Computed values

LDA on rescaled PBEsol geometries run on nickel disilicide (NiSi₂), densely packed step exposing a triangular microfacet (step B) on the (111) facet, fluorite structure, unreconstructed, terrace ending in a whole Si-Ni-Si layer, one layer high, from the vicinal (110) surface with terraces 4.4 Å wide, lowest-energy edge termination in PBEsol at midway chemical potentials, whose least coordinated atom is Ni with 6 neighbours, stoichiometric (remark: the same calculation in r2SCAN+rVV10 missed its lab check) finished: step energy per repeat unit along the edge = 442 meV, step energy per unit length = 116.6 meV/Å